Q: What does CCSD(T)//PBE0-D3(BJ) give for the gas-phase reaction Al(dmap)(CH3)2 → Al(CH3N(CH3)CH2CH(CH2)O)(CH3) + CH4 (dmap: 1-dimethylamino-2-propoxide) (remark: the same calculation in ωB97M-V missed its lab check on main-group barriers)?
A: The activation enthalpy at 298 K (one step) is 281.8 kJ/mol.

Q: What does transition-state theory on HSE06-D3(BJ)//r²SCAN+rVV10 give for the etch step (*N)ZrF3 + H2O(g) → *NH + ZrF3(OH)(g) (H2O breaking the last Zr-N back bond; once the site has reacted with 2 HF; Zr in place of the reacting Si atom; the site also has a dative bond to *NH2) on β-phase Si3N4 (0001) surface functionalized with NH2 at 6.0 groups/nm² and NH at 6.0 groups/nm² (lateral cell size: 1.50 nm²) (remark: r2SCAN+rVV10 missed its lab check on barriers; the products lie above the transition state)?
A: The log10 of the rate of crossing the barrier in s⁻¹ (from the gas at 1 Torr, per free site, 25 °C) is -1.2, the log10 of the rate of crossing the barrier in s⁻¹ (from the gas at 1 Torr, per free site, 250 °C) is -0.2, the log10 of the rate of crossing the barrier in s⁻¹ (from the gas at 1 Torr, per free site, 600 °C) is 0.4, the log10 of the rate constant of crossing the barrier in s⁻¹ (from the adsorbed state, 25 °C) is 4.0, the log10 of the rate constant of crossing the barrier in s⁻¹ (from the adsorbed state, 250 °C) is 7.6 and the log10 of the rate constant of crossing the barrier in s⁻¹ (from the adsorbed state, 600 °C) is 9.5.

Task: estimate the r²SCAN on r²SCAN+rVV10 geometries result for an m-ZrO2 (-101) slab in vacuum (P21/c, 8 cation layers) (substitutional NH on O sites, 1 per side per 35 Å² cell) (remark: not checked against measurements; sensitive to the arrangement of H).
Answer: magnitude of the difference between its faces' vacuum levels 0.00 eV

Q: What does HSE give for O on N's site next to a vacancy of Ga in wurtzite GaN (P63mc) (charge -1, spin 1/2, about C1 symmetry, nucleus: N with 4 Ga at 1.94 to 1.96 Å, 2.97 Å from the atom with the most spin)?
A: The isotropic ¹⁴N hyperfine coupling a is 4.48 MHz, the axial ¹⁴N hyperfine coupling b (A∥ = a + 2b) is 1.98 MHz, the quadrupole coupling eQVzz/h of ¹⁴N is -0.06 MHz, the net spin on the atom (in its Voronoi cell) is 0.034 electrons, the net s spin on the atom (in its PAW sphere) is 0.002 electrons and the net p spin on the atom (in its PAW sphere) is 0.025 electrons.

Q: What does PBEsol + Landauer transport give for O_i in bcc W at the asymmetric Σ75 GB (3 -4 0)/(2 -11 10), 52.2° (stability rank 38 (of 117 sites, from the most stable down) by ML interatomic potential, 0.66 solute atoms per nm² of area) (remark: the same calculation in r2SCAN missed its lab check on pure metals' clean boundaries)?
A: The specific resistance added to the clean boundary's is 0.080 fΩ m², the specific resistance is 1.55 fΩ m², the mean electron reflection probability (incident from the (3 -4 0) grain) is 57.8 %, the mean electron reflection probability (incident from the (2 -11 10) grain) is 58.4 % and the Landauer conductance per area is 0.3739 ×10¹⁵ S/m².

Q: What does GGA-PBEsol give for tetragonal (P42/nmc) HfO2 doped with La on 6.25% of the cation sites, with compensating vacancies on 1.56% and uncompensated vacancies on 3.12% of the O sites (zero stress, one Hf30La2O61 special quasirandom structure (SQS)) (remark: not checked against measurements; the tetragonal cell is distorted, and is tetragonal only on average)?
A: The mean optical permittivity is 5.54.

Task: estimate the rev-vdW-DF2 result for the reaction 2 NiCp2(g) + 1/2 Si2Cl6(g) + 7/2 H2(g) → Ni2Si(s) + 4 CpH(g) + 3 HCl(g) (remark: this method missed its lab check, putting depositions too far uphill).
Answer: electronic reaction energy -1.28 eV, reaction free energy with each gas at 1 bar (200 °C) -1.99 eV, reaction free energy with each gas at 1 bar (300 °C) -2.19 eV and reaction free energy with each gas at 1 bar (400 °C) -2.37 eV

Q: What does r²SCAN give for an O atom (bonded to 3 Ga; 4.00 Å from the defect) at interstitial H (charge +1; as a hydroxyl; nearest metals Ga at 2.4 Å, Zn at 2.4 Å, Zn at 2.4 Å, Zn at 2.7 Å and Zn at 2.9 Å) in amorphous Ga-Zn oxide (Ga:Zn = 1:2) (remark: not checked against measurements; a learned potential made the glass; includes a lasting rearrangement of the glass; without the cell's charged background, about 0.2 eV higher per unit of positive charge; with the core hole its sign may differ)?
A: The initial-state O 1s binding-energy shift (relative to its element's mean in the defect-free film) is -0.03 eV and the initial-state O 1s binding-energy shift (relative to the same atom without the defect) is -0.01 eV.

Task: estimate the r²SCAN result for the MnP-type NiSi(010) / 4 atomic planes of rock-salt TiN(001) / MnP-type NiSi(010) junction (bottom-to-top order, 5:16:5 commensurate interface supercell (surface cells per layer), max. strain 3%, layer-to-layer twist of close-packed rows 3°, then 3°) (remark: an idealized interface; a lower structure may exist).
Answer: net Bader charge per area of the lower NiSi 0.1 e/nm², net Bader charge per area of the TiN 0.3 e/nm² and net Bader charge per area of the upper NiSi -0.4 e/nm²

Q: What does r²SCAN+rVV10 give for AsH3 on the (0001) face of low-quartz SiO2 bearing 9.7 geminal silanol groups per nm² (0.70 intact molecules per nm²)?
A: The deformation energy of the surface is 0.00 eV, the deformation energy of the adsorbate is 0.00 eV, the interaction energy of the deformed adsorbate and surface is -0.24 eV, the nonlocal dispersion term of the adsorption energy is -0.13 eV, the zero-point energy change on adsorption is 0.02 eV and the highest harmonic wavenumber of the adsorbate is 2209 cm-1.

Task: estimate the HSE06 (partly with r²SCAN force constants) + T-matrix and Boltzmann transport result for Li on a lattice site in diamond-cubic germanium (#227) (1×10²⁰ cm⁻³ defects in the -3 charge state, Li displaced on relaxation into an interstitial–vacancy-like pair, without phonon–carrier scattering) (remark: the same calculation in r2SCAN missed its lab check on dopants that give free carriers; rough, as its electronic state depends on the k-points; rough, as an atom is too loosely held to be harmonic).
Answer: lattice thermal conductivity at 300 K (free paths limited by boundaries to 20 nm) 5.21 W/(m K), lattice thermal conductivity at 300 K (free paths limited by boundaries to 100 nm) 8.16 W/(m K) and lattice thermal conductivity at 300 K (free paths limited by boundaries to 1000 nm) 12.2 W/(m K)

Task: estimate the ωB97M-V//ωB97X-D3(BJ) result for the gas-phase reaction RhOI2⁻ → RhI2⁻ + O (remark: not checked against measurements; unsure, as CCSD(T) disagrees).
Answer: dissociation energy at 0 K 3.28 eV

Q: What does r²SCAN+rVV10 give for N2 on the bare CoSi2(111) surface, terminated by a complete Si-Co-Si trilayer (0.91 intact molecules per nm²)?
A: The shortest bond from adsorbate N to surface Co is 1.81 Å and the largest change in N-N bond length on adsorption is 0.021 Å.

Task: estimate the RPBE//rev-vdW-DF2 result for the elementary step C2H4* + * → CH2CH* + H* on RuAl(100) with Al termination (remark: not checked against measurements).
Answer: reaction energy (each species adsorbed separately) 0.48 eV

Task: estimate the transition-state theory on r²SCAN+rVV10 result for the reaction HfCp(NMe2)3 → C11H22HfN3* + H* (by C-H scission; HfCp(NMe2)3 = (cyclopentadienyl)tris(dimethylamido)hafnium) at a full inhibitor layer of trichloro(propyl)silane (bound by Si(nPr)Cl3 → SiC3H7Cl* + 2 Cl*; 1.3 per nm²) on clean (0001) facet of Ru (cell footprint 1.57 nm², gas pressure set to 10 Pa) (remark: not checked against measurements; the inhibitors move aside, over an unknown barrier; with estimated vibrations).
Answer: Arrhenius activation energy of the reaction from the adsorbed state (250 °C) 1.18 eV, log10 of the prefactor of the reaction from the adsorbed state in s⁻¹ (250 °C) 13.1, log10 of the rate constant of the reaction from the adsorbed state in s⁻¹ (250 °C) 1.7, log10 of the reverse rate constant in s⁻¹ (250 °C) 7.2 and log10 of the reaction probability per collision (250 °C) 0.0

Q: What does HSE give for substitutional B on the Si site in zircon-type hafnium orthosilicate (Q = 0, S = 1/2, point group ~Cs)?
A: The net spin on all the B atoms is -0.01 electrons, the net spin on all the Hf atoms is -0.02 electrons, the net spin on all the O atoms is 1.03 electrons and the net spin on all the Si atoms is 0.00 electrons.

Task: estimate the CCSD(T)//ωB97X-D3(BJ) result for the gas-phase dissociative electron attachment e⁻ + Ti(SH) → Ti⁻ + SH (remark: not checked against measurements).
Answer: thermochemical threshold energy at 0 K 3.09 eV

Q: What does LAK ΔSCF on r²SCAN geometries give for an O atom (bonded to 2 Si at 1.60 to 1.63 Å with an angle of 156°; 2.5 Å from the defect's centre; 4.5 Å into the amorphous SiO2 from the electrode's outer plane) at F on O's site (2.1 Å into the amorphous SiO2 from the electrode's outer plane) in a stack of amorphous HfO2 and amorphous SiO2 between TiN(001) electrodes with 1.7 more O per nm² (remark: atoms' shifts narrowly missed their lab check; one small model of the interface; the oxide's binding energies are probably too high)?
A: The core-level O 1s binding energy (from the Fermi level, calibrated to one measured line) is 533.36 eV.

Q: What does RPBE + Boltzmann transport with electron-phonon scattering give for B2 TiRu (Pm-3m) (remark: the same calculation in r2SCAN missed its lab check on Hall coefficients for a constant mean free path)?
A: The ordinary weak-field Hall coefficient at 295 K (negative if electron-like) is 9.20 ×10⁻¹⁰ m³/C and the phonon-limited Hall mobility at 295 K is 160 cm²/(V s).

Task: estimate the r²SCAN result for interstitial Cu in cubic Y2O3 (Ia-3) (remark: the guest may have taken a host atom's site).
Answer: Bader charge of the Cu atom (defect charge -1) -0.48 e

Q: What does one-shot HSE06 on r²SCAN+rVV10 orbitals and geometries give for an m-Hf0.5Zr0.5O2 (111) slab in vacuum (P21/c, 5 cation layers) (Hf and Zr on alternating planes, each surface covered with 3 HCl per 49 Å² cell) (remark: not checked against measurements; sensitive to the arrangement of H; the k-mesh can miss a band edge)?
A: The electron affinity (from the bulk band edge, face with the higher vacuum level) is 4.38 eV and the electron affinity (from the bulk band edge, face with the lower vacuum level) is 3.53 eV.

Task: estimate the HSE06 on r²SCAN geometries result for an O atom (bonded to 2 Ga and 1 Zn; 3.60 Å from the defect) at an O vacancy (charge +2; the missing O was bonded to 2 In and 1 Ga; nearest metals Ga at 2.0 Å, In at 2.0 Å, In at 2.9 Å, In at 3.4 Å and Ga at 3.5 Å) in a-InGaZnO (In:Ga:Zn = 1:2:1) (remark: such values missed their lab check; a learned potential made the glass; includes a lasting rearrangement of the glass; the sign means little, as η is near 1).
Answer: quadrupole coupling C_Q of ¹⁷O 5.53 MHz

Q: What does transition-state theory on optB88-vdW//r²SCAN+rVV10 give for the reaction [C2H5O]* + Ru(EtCp)2 → EtCp* + [C2H5O]Ru(EtCp) (Ru(EtCp)2 = bis(ethylcyclopentadienyl)ruthenium) at a full inhibitor layer of ethanol (bound by EtOH + OH* → C2H5O* + H2O; 5.4 per nm²) on amorphous Al2O3 with 7.2 OH per nm² (1.11 nm² cell, gas at 10 Pa) (remark: not checked against measurements; from a constrained structure, not a true saddle; one patch of a glass that a learned potential made; the final products' energy is unknown; the slab has a lower form; with estimated vibrations)?
A: The log10 of the net rate per site in s⁻¹, ignoring competing reactions (150 °C) is -47.3, the log10 of the net rate per site in s⁻¹, ignoring competing reactions (250 °C) is -38.7 and the log10 of the net rate per site in s⁻¹, ignoring competing reactions (350 °C) is -32.9.

Task: estimate the GGA-PBEsol result for a 4-atom Co cluster on bare Si(100), with buckled dimers (p(2×2)) (unreacted with the surface) (remark: the same calculation in r2SCAN+rVV10 missed its lab check; an atom lies within the surface; may include a change of the surface itself; rests on an intact structure that is metastable against reacting with the surface; its magnetic state differs between methods; the flat form isn't level).
Answer: energy of the heaped or upright form less the flat-lying form 1.80 eV